Computed values

tetragonal Li2HgSiO4 (space group #121) | r2SCAN | crystallographic density Dx: 5.74 g/cm3 | formation energy with respect to competing phases: 22 meV atom⁻¹ | atomization energy per atom: 4.59 eV/atom